Calculated properties

According to a collision-limit estimate on ωB97M(2)//PBE0-D3(BJ) with Lindemann falloff, the gas-phase reaction SiH3OCH(CH2N(CH3)2)(CH3) → SiH3OCH(CH2NCH3)(CH3) + CH3 (remark: not checked against measurements) has a log10 of an upper bound on the rate constant in s⁻¹ (300 °C, in 100 Pa of N2) of -10.7.